{"compound": "solution-phase reaction HF + Ge(OH)(OGeH₃)₃ → GeH₃(OH) + GeF(OH)(OGeH₃)₂ (solvent: water)", "system": "undissociated species, c = 1 mol/L, pure H2O as implicit solvent only", "method": "LC-ωPBE-D3(BJ)/SMD//B3LYP-D4", "remark": "checked against only a few measurements; the continuum hydrates HF too weakly", "Gibbs free energy change for the reaction at 25 °C [kJ mol⁻¹]": -23.2}
{"compound": "am-Ga₂O₃", "system": "Ga atom (bonded to 4 O; 2.81 Å from the defect) at interstitial H (charge +1; as a hydroxyl; nearest metals Ga at 2.4 Å, Ga at 2.4 Å, Ga at 2.8 Å, Ga at 3.0 Å and Ga at 3.3 Å)", "method": "DFT (r2SCAN)", "remark": "such values missed their lab check; a learned potential made the glass; the sign means little, as η is near 1", "⁷¹Ga QCC (C_Q) [MHz]": -7.3, "η (EFG)": 0.94}
{"compound": "diamond-cubic Ge", "space_group": "Fd3̄m", "system": "S-vacancy complex (V_Ge–S_Ge), ground-state configuration in each charge state", "method": "DFT (r2SCAN)", "remark": "the spin is unsure", "algebraically smallest eigenvalue of P_ij, the elastic dipole tensor, in the 0 charge state (positive if the crystal expands) [eV]": -10.8, "second-largest principal component of the elastic dipole tensor for charge state 0 (positive if the defect expands the lattice) [eV]": -10.8, "highest principal component of the elastic dipole tensor, P_max (charge state 0, positive for expansion of the host) [eV]": 1.2}
{"compound": "amorphous multicomponent oxide with In, Ga and Zn cations in a mole ratio of 1:4:1", "system": "O atom (bonded to 2 In and 1 Ga; 3.39 Å from the defect) at an O vacancy with one H 3.1 Å away (charge -1; as H on metal; the missing O was bonded to 3 Ga; the metals nearest to the vacant site are Ga at 1.6 Å, Ga at 2.3 Å, Ga at 2.6 Å, Ga at 3.0 Å and Zn at 3.2 Å)", "method": "DFT (r2SCAN)", "remark": "such values missed their lab check; a learned potential made the glass; it may ionize in a larger cell; metals trap two of the electrons, and in HSE06 such forms are almost never as stable as charge +1; includes a lasting rearrangement of the glass", "¹⁷O quadrupolar coupling constant C_Q [MHz]": 5.79, "η (EFG)": 0.22}
{"compound": "V2N", "space_group": "P-31m", "system": "C trapped at a vacancy of V, C next to 6 V, host N displaced off the lattice sites, including the vacancy's formation, C taken from CH4 with release of H2, removed V referred to the pure element", "method": "PBEsol on rescaled r²SCAN geometries", "remark": "not checked against measurements; a site further from the vacancy may bind it more", "solution energy E_sol excluding zero-point energy [eV]": 4.16, "ZPE-corrected solution energy (ZPE from r2SCAN) [eV]": 3.64}
{"compound": "CH adlayer on the Al-terminated NiAl(100) surface", "system": "A = 1.0 nm²", "method": "optB88-vdW//rev-vdW-DF2", "remark": "not checked against measurements; lies above a mixture of thinner and denser layers in rev-vdW-DF2", "average formation energy per adsorbate at a coverage of 6.0 nm⁻², relative to gas-phase CH₄ and H₂ [eV]": 1.06}
{"compound": "diffusion of the Ti vacancy along the (113) twin boundary in C54 TiSi2", "system": "with a the shortest axis and c the longest", "method": "RPBE", "remark": "not checked against measurements", "migration barrier along [11̄0] [eV]": 2.54}
{"compound": "amorphous oxide of In and Zn in the atomic ratio 1:5", "system": "O atom (bonded to 4 Zn; 3.44 Å from the defect) at interstitial H (charge +1; as a hydroxyl; nearest metals Zn at 2.2 Å, Zn at 2.4 Å, Zn at 2.4 Å, Zn at 2.7 Å and In at 2.7 Å)", "method": "HSE06 on r²SCAN geometries", "remark": "such values missed their lab check; a learned potential made the glass; includes a lasting rearrangement of the glass", "¹⁷O quadrupolar coupling constant C_Q [MHz]": -2.98}
{"compound": "Si DB backed by three Si atoms near the Si(001)/HfO₂ interface", "system": "0.7 Å into the Si from interface 2, the lower (001) face of Si against HfO2, total charge 0, reaction: among the atoms of Si-H + HCl, a step that breaks Si-H, O-H and Hf-Cl and forms Si-Cl, Hf-Cl, Hf-H and H-H", "method": "HISS", "remark": "one path at one site in one model; not checked against measurements", "reactant-state energy measured from the neutral passivated site and a gas-phase HCl molecule at infinite separation [eV]": -0.21, "relative energy of the final state (zero = neutral passivated site alone + HCl gas) [eV]": -0.35}
{"compound": "hydroxylated monoclinic HfO2(-111), with 2.3 terminal OH and 2.3 bridging OH per nm²", "system": "band of the Zr-O stretch of OH bonded to Hf and Zr (mixed with the bend of OH bonded to Hf and Zr; one mode per cell) at the reacting site after the step O-H* + ZrCl4 → O-ZrCl3* + HCl, 1.3 nm² cell", "method": "r²SCAN+rVV10", "remark": "such values missed their lab check in r2SCAN+rVV10; the product may have lower forms; less sure, as it couples to atoms that were held", "ν̃_harm [1/cm]": 599}
{"compound": "amorphous multicomponent oxide with In, Ga and Zn cations in a mole ratio of 2:1:3", "system": "Zn atom (neighbours O at 1.98, 1.98 and 2.00 Å; H at 1.62 Å; nearest metal Zn at 2.71 Å; 1.62 Å from the defect) at an O vacancy with one H 2.9 Å away (charge 0; as H on metal; the missing O was bonded to 3 In; the metals nearest to the vacant site are In at 2.1 Å, In at 2.5 Å, In at 2.6 Å, Ga at 2.7 Å and Ga at 3.1 Å)", "method": "LAK on r²SCAN geometries", "remark": "a learned potential made the glass; the structure isn't a minimum in HSE06; it may ionize in a larger cell; this form is never the stable one in HSE06", "integrated s spin density within the atom's PAW sphere [electrons]": 0.002, "spin-up minus spin-down p occupancy of the atom's PAW sphere [electrons]": 0.005, "net spin of d character in the atom's projector augmented-wave sphere [electrons]": 0.001}
{"compound": "bimolecular gas-phase exchange ScBr₃ + BCl₃ → ScBr₂Cl + BBrCl₂", "method": "collision-limit rate theory on r²SCAN-D4//ωB97X-D3(BJ)", "remark": "not checked against measurements; no saddle was found, and the real rate may be far lower", "base-10 logarithm of an upper limit to the limiting high-pressure rate constant k_∞ in cm³ molecule⁻¹ s⁻¹ at 100 °C": -10.4, "base-10 logarithm of an upper limit to the limiting high-pressure rate constant k_∞ in cm³ molecule⁻¹ s⁻¹ at 200 °C": -10.0, "base-10 logarithm of an upper limit to the limiting high-pressure rate constant k_∞ in cm³ molecule⁻¹ s⁻¹ at 300 °C": -9.8, "base-10 logarithm of an upper limit to the limiting high-pressure rate constant k_∞ in cm³ molecule⁻¹ s⁻¹ at 400 °C": -9.7}
{"compound": "extra W atom in borosilicate glass with four B to 15 Si", "system": "charge q = +1, E_F − E_VBM = E_g/2, mean of the per-cell minimum-energy sites", "method": "r²SCAN+rVV10 on r²SCAN geometries", "remark": "not checked against measurements; the glass is a bond-switching model", "insertion energy relative to bulk W [eV]": 5.82, "solution energy with a gas-phase W atom as reference [eV]": -2.53}
{"compound": "monoclinic ZrO2", "space_group": "P21/c", "system": "C on O's site next to Hf on Zr's site, charge -1, spin 1/2, on the O site with 4 Zr at a mean 2.21 Å, about C1 symmetry, nucleus: Zr with 6 O at 2.06 to 2.33 Å and 1 C at 2.19 Å, 2.19 Å from the atom with the most spin", "method": "hybrid DFT (HSE06)", "remark": "this charge is never the stable one; the isotropic part lacks core polarization", "⁹¹Zr dipolar hyperfine term T (A∥ = a_iso + 2T) [MHz]": -7.20}
{"compound": "surface reaction Rh(CH₂CHCH₂)(ads) + H(ads) → Rh(ads) + CH₃CHCH₂(ads) on Rh(100)", "method": "r²SCAN+rVV10//rev-vdW-DF2", "remark": "this method puts whole depositions too far uphill", "energy of reaction with all species adsorbed separately [eV]": 0.42}
{"compound": "polar orthorhombic Hf₀.₅Zr₀.₅O₂(111) thin film (space group Pca2_1) with iridium (111) top and bottom electrodes shorted together", "system": "6 cation planes thick, ordered alloy, fcc Ir strained to fit the film, abrupt single-domain model, polarization counted from cubic fluorite, with 1 O removed for each outermost cation at its top interface, polarized toward the top interface", "method": "r²SCAN+rVV10", "remark": "not checked against measurements", "through-thickness electric field in the film (positive along P, negative against it) [MV/cm]": -4.4}